{"compound": "La6GeSb2Te3", "space_group": "C2/m, No. 12", "method": "r²SCAN+rVV10", "volume [Å³/atom]": 33.7}
{"compound": "Sc2RhAu", "space_group": "P4/mmm, No. 123", "method": "DFT (r2SCAN)", "mean Bader basin volume (Sc) [Å³]": 10.6, "mean Bader basin volume (Rh) [Å³]": 24.4, "mean Bader basin volume (Au) [Å³]": 26.4}
{"compound": "Rb3NdTm2Te6", "space_group": "C2/m, No. 12", "method": "hybrid DFT (HSE06)", "remark": "4f levels left out", "calculated band gap [eV]": 1.95}
{"compound": "scandium dodecaboride", "space_group": "Fm-3m, No. 225", "method": "DFT (r2SCAN)", "elastic constant (C11) [GPa]": 415, "elastic constant (C12) [GPa]": 129, "elastic constant (C44) [GPa]": 254}
{"compound": "YbSeO4", "space_group": "Cmcm, No. 63", "method": "DFT (r2SCAN)", "electrons per atom (filled shells, O 2p)": 4.7, "band centre from the Fermi level (filled shells, O 2p) [eV]": -6.42}
{"compound": "Ba3As2O", "space_group": "Pbam", "method": "r²SCAN+rVV10", "field gradient Vzz (O) [×10²¹ V/m²]": -3.47, "field gradient's asymmetry (O)": 0.15, "quadrupole coupling size (O) [MHz]": 2.15, "highest NQR line (O) [MHz]": 0.641}
{"compound": "MgRh4Zn5", "space_group": "C2/m, No. 12", "method": "DFT (r2SCAN)", "absorption of a small sphere in water (400 to 700 nm) [μm²/μm³]": 19, "absorption of a small sphere in water (700 to 1350 nm) [μm²/μm³]": 5.1}
{"compound": "AmOI", "space_group": "P4/nmm, No. 129", "method": "r²SCAN+rVV10", "magnetic moment [μB/atom]": 2.00}
{"compound": "Mg2RhIn5", "space_group": "Cmcm", "method": "DFT (r2SCAN)", "width of hyperbolic range [eV]": 0.00, "mean interband ε2 from 800 to 2500 nm": 66}
{"compound": "CaFeO2I", "space_group": "C2/m, No. 12", "method": "r²SCAN+U", "hole mass (along b) [m_e]": 0.31, "hole mass (along a) [m_e]": 17}
{"compound": "tin sesquiselenide", "space_group": "Cc, No. 9", "method": "r²SCAN+rVV10", "distance to the next valence band [eV]": 0.72}
{"compound": "Rb2TcBr5F", "space_group": "I4mm, No. 107", "method": "r²SCAN+rVV10", "electron mass (in the ab plane) [m_e]": 9.2}